When the open step along [11-2] on the (111) surface of platinum (Pt) (space group Fm-3m) (1 ML high, unreconstructed) is calculated with LDA on rescaled PBEsol geometries (remark: the same calculation in r2SCAN+rVV10 missed its lab check), the E_step/E_step(B) (energies per length, close-packed B step with a triangular microfacet) is 1.43 and the step formation energy β per unit length extrapolated to infinite terrace width from 5.5–13.8 Å wide terraces is 152.3 meV/Å.
When the step along [0-11] (that of faces tilted towards (100)) on the (211) surface of wolfram (W) (space group Im-3m) (1 ML high, unreconstructed) is calculated with r2SCAN+rVV10 on rescaled PBEsol geometries (remark: this method missed its lab check; not converged with the slab's thickness or the k-mesh; run without spin, though a magnetic state lies lower; depends on the convention for the terraces' area, here their perpendicular projection), the step line energy normalised by that of a step running along [-111] is 2.12.
We ran LDA on rescaled PBEsol geometries on the step along [001] on the (110) surface of moly disilicide (MoSi2) (C11b, (1×1), step height one layer) (remark: the same calculation in r2SCAN+rVV10 missed its lab check; not converged with the slab's thickness or the k-mesh) and found that its step line energy normalised by that of a step running along [1-10] is 4.54.